Calculated properties

compound & symmetry & functional & elastic constant C13 [GPa] & elastic constant C33 [GPa] & elastic constant C44 [GPa] & Poisson's ratio (Hill average) & longitudinal speed of sound in a polycrystal [km/s] & transverse speed of sound in a polycrystal [km/s] \\
\hline
MgIn$_{2}$SiO$_{6}$ & No. 148 & r2SCAN & 59.80 & 294.3 & 85.55 & 0.246 & 6.930 & 4.019 \\